crystal & symmetry & case & method & remark & result \\
\hline
Heusler Co$_{2}$FeSi & - & ruthenium-for-cobalt substitution, sublattice concentration 1/16 & OFR2 & - & density of states within about 0.4 eV of the Fermi level 0.842 states/eV per atom; spin polarisation near the Fermi level -62.44 %; largest spin moment on one atom 2.874 μB \\
Ga$_{2}$In$_{3}$N$_{8}$Sc$_{3}$ & Cm, no. 8 & neutral vacant indium site (site 2 of 3), 48-site supercell & DFT-r2SCAN & doubtful: the moment doesn't fit the electron count, so bands are partly filled on this k-mesh & net spin moment of the cell 2.408 μB; largest spin moment on one atom 0.471 μB \\
2H-YCuO2 & P63/mmc & Zn substituting for Cu, 1 in 8 & DFT-PBEsol & - & net spin moment of the cell 0.938 μB; largest spin moment on one atom 0.154 μB \\
Cu2PtC6N8H6 & P-3m1 & neutral Cu vacancy, 69-atom cell & vdW-DF-C09 & doubtful & net spin moment of the cell 0.270 μB; largest spin moment on one atom 0.160 μB \\
AgAu$_{2}$SrZn$_{2}$(11-20) surface & P-3m1, no. 164 & 4.5 Å thick & r²SCAN+D4 & - & surface energy 1.00 J/m² \\
BiSbTe3 & R3m & - & r²SCAN+D3(BJ) & - & lattice constant a 4.335 Å; lattice constant c 31.19 Å; density 7.003 g/cm³; mean distance to the nearest neighbour 3.059 Å; mean spacing of the layers 10.40 Å \\
NiP$_{2}$Si & P-4m2, no. 115 & neutral vacant nickel site, 32-site supercell & PBEsol+DMFT & - & largest lasting moment of a d shell in the paramagnet 0.098 μB; largest instantaneous moment of a d shell 1.026 μB \\
S$_{3}$Zr$_{2}$ & C2/m, no. 12 & neutral vacant sulfur site (site 2 of 2), 30-atom supercell, S-rich conditions & TM & doubtful: it includes the strain energy of another functional's geometry & formation energy 3.85 eV \\
C$_{2}$FKO$_{6}$Pb$_{2}$ & P6$_{3}$/mmc, no. 194 & - & r²SCAN+D3(BJ) & - & hole mass (harmonic mean over directions) 0.927 m_e \\
NbMoCo4 & P-3m1 & (10-10) surface, 4.0 Å film & HSEsol & - & computed band gap 0.00 eV \\
Pd$_{2}$SbZr & P6$_{3}$/mmc, no. 194 & arsenic-for-antimony substitution, sublattice concentration 1/8 & DFT-r2SCAN & - & substitution energy 0.21 eV \\
IrMo$_{3}$ & Pm-3n, no. 223 & gallium-for-iridium substitution, sublattice concentration 1/8 & DFT-r2SCAN & - & substitution energy -0.37 eV \\
BeS$_{3}$Te$_{2}$Zn$_{4}$(11-20) surface & R3m, no. 160 & 3.9 Å thick & DFT (LDA) & - & computed smallest direct gap 2.723 eV \\
AuCu$_{3}$ & P6$_{3}$/mmc, no. 194 & neutral vacant copper site, 24-atom supercell, Au-rich conditions & DFT-PBEsol & doubtful & formation energy 0.86 eV \\
Hf4SnGe & P4/mcc & - & optPBE-vdW & doubtful: it includes the strain energy of another functional's geometry & formation energy -0.42 eV per atom \\
Cr$_{4}$CuS$_{8}$Zn & F222, no. 22 & neutral copper antisite on the sulfur site (next to 3 Cr and 1 Cu), 28-site supercell & DFT-r2SCAN & - & density of states within about 0.4 eV of the Fermi level 0.244 states/eV per atom; spin polarisation near the Fermi level 74.56 %; net spin moment of the cell 23 μB; largest spin moment on one atom 2.888 μB \\
Zr3RuFe2 & P4/mmm & - & DFT-r2SCAN & doubtful & formation energy -0.26 eV per atom \\
Au$_{2}$Mg$_{4}$Pd & - & (0001)-oriented film, about 15 Å thick, orientation given in the ordered crystal's axes, with cadmium in place of the outermost magnesium & DFT-HSE06 & - & computed band gap 0.00 eV \\
Al$_{2}$NP & Cm, no. 8 & - & DFT-r2SCAN & - & lattice constant a 11.43 Å; lattice constant b 3.462 Å; lattice constant c 6.058 Å \\
InLaSr$_{2}$Te$_{4}$ & P2/m, no. 10 & neutral lanthanum antisite on the strontium site (site 1 of 2), 32-site supercell & WC & - & computed widest gap near the Fermi level 0.251 eV; computed gap between filled and empty levels 0.000 eV \\
niobium gallium carbide MAX phase & - & iron-for-gallium substitution, with 12.5% iron & DFT-PBEsol & - & density of states within about 0.4 eV of the Fermi level 0.426 states/eV per atom; spin polarisation near the Fermi level -2.94 %; largest spin moment on one atom 2.650 μB \\
SrZn & Pnma, no. 62 & - & DFT-PBEsol & - & volume 30.1 Å³ per atom \\
CdPd(110) surface & P4/mmm, no. 123 & 8.5 Å thick & DFT-r2SCAN & - & density of states within about 0.2 eV of the Fermi level 0.427 states/eV per atom \\
Al$_{2}$Cu$_{2}$NiPtTi$_{2}$ & P-4m2, no. 115 & vanadium-for-titanium substitution, sublattice concentration 1/8 & DFT-PBEsol & - & density of states within about 0.4 eV of the Fermi level 0.456 states/eV per atom \\